Task: estimate the DFT (r2SCAN) result for gold hopping between interstitial positions in sinoite (Si₂N₂O) (path: the lowest for long-range travel along one line, charge -1) (remark: a rival form or path lies close; not checked against measurements).
Answer: lowest principal value of the saddle's elastic dipole less the ground state's orientation average (positive if it expands the crystal) -3.0 eV, middle principal value of the saddle's elastic dipole less the ground state's orientation average (positive if it expands the crystal) 1.4 eV and highest principal value of the saddle's elastic dipole less the ground state's orientation average (positive if it expands the crystal) 8.1 eV

Q: What does DFT (r2SCAN) give for argon hopping between interstitial positions in zinc-blende BN (path: the lowest for long-range travel, charge 0) (remark: a rival form or path lies close; not checked against measurements)?
A: The lowest principal value of the saddle's elastic dipole less the ground state's orientation average (positive if it expands the crystal) is -27.4 eV, the middle principal value of the saddle's elastic dipole less the ground state's orientation average (positive if it expands the crystal) is -5.4 eV and the highest principal value of the saddle's elastic dipole less the ground state's orientation average (positive if it expands the crystal) is 38.5 eV.

Q: What does DFT-PBEsol give for vanadium hopping between interstitial positions in rhombohedral perovskite LaAlO₃ (path: the lowest for long-range travel along one line, charge +2) (remark: rough, as the host's stress is far from linear; a rival form or path lies close; the supercell may bias an open shell's anisotropy; not checked against measurements)?
A: The lowest principal value of the saddle's elastic dipole less the ground state's orientation average (positive if it expands the crystal) is -10.3 eV, the middle principal value of the saddle's elastic dipole less the ground state's orientation average (positive if it expands the crystal) is -6.3 eV and the highest principal value of the saddle's elastic dipole less the ground state's orientation average (positive if it expands the crystal) is 22.7 eV.

Q: What does DFT (r2SCAN) give for indium hopping between interstitial positions in alpha-quartz GeO₂ (path: the lowest for long-range travel along one line, charge +3) (remark: a rival form or path lies close; an unconfirmed saddle; not checked against measurements)?
A: The lowest principal value of the saddle's elastic dipole less the ground state's orientation average (positive if it expands the crystal) is -4.6 eV, the middle principal value of the saddle's elastic dipole less the ground state's orientation average (positive if it expands the crystal) is -1.7 eV and the highest principal value of the saddle's elastic dipole less the ground state's orientation average (positive if it expands the crystal) is 4.9 eV.